Simulation summary

ZnIn2Te3Se (#1) / r2SCAN+rVV10 / splitting of the top two valence bands 0.01 eV
NbRh3 (#194) / r2SCAN meta-GGA / incompressibility 274 GPa
Ba3Sc2S6 (I4/mmm) / r2SCAN+rVV10 / effective mass of conduction electrons within the a–b plane 0.66 m_0
Y3AlN2 (#194) / r2SCAN meta-GGA / ⟨V_Bader⟩(Y) 14.8 Å3 / ⟨V_Bader⟩(Al) 33.3 Å3 / ⟨V_Bader⟩(N) 16.3 Å3
YZr3 (#59) / r2SCAN meta-GGA / incompressibility 77 GPa
Sr3Sc2O5Br2 (#139) / r2SCAN+rVV10 / elastic constant C11 163 GPa / elastic constant C12 86.5 GPa / elastic constant C13 32.2 GPa / elastic constant C33 59.3 GPa / elastic constant C44 38.2 GPa / elastic constant C66 80.5 GPa
Cu2B2SeS3 (#5) / r2SCAN+SOC / spin-orbit-induced spin splitting in the valence band 4 meV / spin-splitting parameter α of the valence band 0.15 eV Å / spin-splitting energy ΔE (CB) 0.00 meV
Y4SnBiN (Cmcm) / r2SCAN+rVV10 / computed energy band gap 0.0 eV
La2ScAu3Al4 (P-4m2) / r2SCAN meta-GGA / σ_abs/V for a small spherical nanoparticle in water at λ = 400–700 nm 20 μm²/μm³ / σ_abs/V for a small spherical nanoparticle in water at λ = 700–1350 nm 5.8 μm²/μm³
ZnCr2F12 (#2) / HSE06 hybrid DFT / computed Eg (direct) 2.80 eV
BaNi3 (#194) / r2SCAN meta-GGA / optical dielectric constant (real part, 633 nm) -0.17 / imaginary permittivity ε″ at 633 nm 15
Cs3CoO3 (#63) / r2SCAN+U+rVV10 / number of electrons in occupied 5p states per Cs atom 5.9 / occupied Cs 5p band center relative to the valence band maximum -8.23 eV / number of electrons in occupied 3d states per Co atom 6.9 / occupied Co 3d band center relative to the valence band maximum -4.31 eV / number of electrons in occupied 2p states per O atom 5.2 / occupied O 2p band center relative to the valence band maximum -1.88 eV